DFT results

1. 4H-SiC (P63mc) with Cd on 1.56% of the C sites (7.6×10²⁰ cm⁻³), periodic array of neutral dopants, site beside 4 Si (hexagonal), at the undoped r2SCAN lattice, site symmetry 3m, no spin-orbit coupling: HSE06 on r2SCAN geometries (remark: not checked against measurements) calculated mean energy of the third-lowest minority-spin impurity band in the gap (above the valence band edge) 3.10 eV, calculated bottom of the third-lowest minority-spin impurity band in the gap (above the valence band edge) 3.07 eV, calculated top of the third-lowest minority-spin impurity band in the gap (above the valence band edge) 3.19 eV, filling of the third-lowest minority-spin impurity band in the gap 0.0 %, share on Cd of the third-lowest minority-spin impurity band in the gap 28 %, share on Cd's neighbors of the third-lowest minority-spin impurity band in the gap 29 %